sodium bromide (NaBr) (space group Fm-3m, no. 225), keeping the AgBr lattice by DFT (PBEsol) → electron effective mass 0.29 electron masses
ordered Hf0.75Zr0.25O2 (space group Amm2, no. 38) by DFT (LDA) → electron effective mass 0.82 electron masses
matlockite-type BaFBr (space group P4/nmm) by DFT (r2SCAN) → electron effective mass 0.50 electron masses
Na5AgF6 (space group P2/m, no. 10), +2.4% strain along [100], no Poisson relaxation by PBE+D3 → electron effective mass 0.70 electron masses
WMo4S10 (space group Cm) by GLLB-SC (remark: doubtful) → electron effective mass 0.61 electron masses
MgGeO3 (space group Cm), on the lattice of MgSiO3 by DFT (PBE) (remark: doubtful: the gap is so narrow that the bands may be inverted) → electron effective mass 0.28 electron masses
TaNbO5 (space group Pm, no. 6), uniaxial [001] strain of +1% by DFT (LDA) (remark: doubtful) → electron effective mass 0.66 electron masses
InAl3P2As2 (space group P3m1, no. 156) by optB88-vdW → electron effective mass 0.13 electron masses
In2GaAl3N6 (space group Cm, no. 8), uniaxial [100] strain of -2.4% by DFT (PBEsol) → electron effective mass 0.20 electron masses
rutile tin(IV) oxide, under biaxial strain of -1% in the (001) plane by DFT (PBE) → electron effective mass 0.17 electron masses; vs measured: unstrained SnO2 (P42/mnm): electron mass 0.3 m_e (density-of-states)
ScYAlN3 (space group P3m1, no. 156) by rev-vdW-DF2 → electron effective mass 0.33 electron masses
X1-lutetium monosilicate, under biaxial strain of -0.75% in the (001) plane by DFT (PBE) → electron effective mass 0.48 electron masses